First-principles data

a Si vacancy with added 2 H near the interface of SiO2 on Si(001) (model 3) (3.4 Å deep in Si, measured from interface 1) was studied in DFT-HSE06 (remark: one site in one model; includes a wider rearrangement of the stack; not checked against measurements), where its binding energy (positive if bound) relative to 2 separate atoms of interstitial H 8.3 Å into the Si (Fermi level at the CBM of Si) equals 3.75 eV.